Calculated properties

Formula & Case & Functional & Remark & Result \\
\hline
the reaction Mo((CH3)3CN)2(N(CH3)2)2* → Mo((CH3)3CN)2(N(CH3)2)* + N(CH3)2* on Mo(110) precovered with 4.6 CO per nm² & 1.75 nm² cell & harmonic transition-state theory on RPBE//rev-vdW-DF2 & may be too fast, as any rise to the separated fragments isn't counted & 200 °C forward rate constant, log10(k/s⁻¹) 6.9; 300 °C forward rate constant, log10(k/s⁻¹) 7.9; 400 °C forward rate constant, log10(k/s⁻¹) 8.7 \\
hydroxylated wurtzite ZnO(0001) surface with 5.6 OH per nm² in bridge sites & surface Zn atom (bonded to 4 O, and to I of the adsorbate; 1.1 Å below the adsorbate-free surface's top heavy atom) beside the adsorbed product of the step O-H* + SnI4 → O-SnI3* + HI, adsorbed at an areal density of 0.92/nm² & r²SCAN on r²SCAN+rVV10 geometries & the slab has an unscreened polarization field; the product may have lower forms & Bader effective charge of zinc in the ground state 1.26 e; Bader charge on core-ionised Zn, counting the hole's positive charge 1.80 e \\
bare (0001) surface of α-Al2O3 & reaction AlCl3(NMe3)2* + 3 H* (on O) → Al vacancy holding 3 H + AlCl3(NMe3)2(g) at a top Al atom (originally bonded to 3 O), surface area of 1.37 nm² per cell & rev-vdW-DF2//r²SCAN+rVV10 & not checked against measurements; a state may be metastable & energy change on desorption of the etch product 1.65 eV \\
amorphous SiO2 with 2.1 OSiMe3/nm² and 2.1 OH/nm² & recoil ejection of H from the surface, outward normal impulse on the hydrogen atom, bound to 1 surface oxygen atom and recessed 3.80 Å from the highest atom, recoil energy 8.55 eV, one trajectory in a 1.45 nm² cell at 0 K & r²SCAN molecular dynamics & a learned potential made the glass & maximum force opposing ejection of the H atom 4.86 eV/Å; upward displacement of the H atom at maximum force 0.89 Å; θ_exit (from the surface normal, as the H comes clear) 37 °; kinetic energy of H parallel to the surface at the moment of escape 0.70 eV; E_kin of the slab at the instant the ejected H clears the surface 0.70 eV; maximum atomic displacement in the slab as the H atom clears the surface 0.35 Å \\